DFT results

When the band of the O-H stretch of OH bonded to Si (one mode per cell) at the reacting site after the step O-H* + O-MoCl4* → (O)2MoCl3* + HCl (earlier: MoCl5 binds at O-H and loses Cl as HCl) on amorphous SiO2 slab bearing 4.1 OH per square nanometer of surface (computational cell 1.5 nm² in area) is calculated with r²SCAN+rVV10 (remark: such values missed their lab check in r2SCAN+rVV10; one small patch, and a learned potential made the glass; the product may have lower forms), the harmonic wavenumber is 3820 cm-1, the anharmonic wavenumber (Morse estimate) is 3634 cm-1 and the harmonic wavenumber with D in place of H is 2782 cm-1.
We ran r²SCAN+rVV10 on a gain peak (mostly the N-H stretch of hydrogen-bonded NH bonded to two Si) in the infrared difference spectrum (after less before, reacting groups only, field normal to the surface, 20 cm-1 line width) of the step N-H* + SiMe2(NMe2)2 → N-SiMe(NMe2)2* + CH4 on β-Si3N4(0001) with 6.0 NH2 and 6.0 NH per nm² (1.5 nm² cell) (remark: such values missed their lab check in r2SCAN+rVV10; the product may have lower forms) and found that its harmonic wavenumber is 3344 cm-1.
We ran RPBE at r²SCAN's lattice on carbon on a lattice site adjacent to a chlorine interstitial (C_Si–Cl_i) in diamond cubic Si (charge +1, C1 symmetry, local vibrational mode: the highest of 3, mainly a stretch of Si-C) and found that its harmonic wavenumber (64-site cell, one k-point) is 641 cm-1.
We ran HSE06 at r²SCAN's lattice on a hydrogen interstitial adjacent to an oxygen self-interstitial (H_i–O_i) in HfO2 in Pca21 (charge +1, at a 3-fold site of O, C1 symmetry, local vibrational mode: the 3rd highest of 4, a bend or wag of H across its bond to O) (remark: the structure may be metastable in r2SCAN) and found that its harmonic wavenumber is 969 cm-1.
We ran HSE06 at r²SCAN's lattice on a carbon-on-aluminum substitution adjacent to a magnesium-on-aluminum substitution (C_Al–Mg_Al) in alpha-Al2O3 (charge 0, C1 symmetry, local vibrational mode: the 2nd highest of 3) (remark: its lab check passed, but had no case like this) and found that its harmonic wavenumber is 1405 cm-1.
We ran PBEsol at r²SCAN's lattice on a boron-on-carbon substitution adjacent to an oxygen interstitial (B_C–O_i) in 4H-SiC (4H polytype, charge -1, Cs symmetry, local vibrational mode: the highest of 2, shared by the defect's O and B) and found that its harmonic wavenumber is 1248 cm-1.
When interstitial H in diamond-cubic Ge in Fd-3m (at the measured lattice, charge -1, C3v symmetry, local vibrational mode: the highest of 2, mainly a stretch of Ge-H) is calculated with HSE06 (remark: the cell may be too small), the harmonic wavenumber (64-site cell, one k-point) is 1436 cm-1.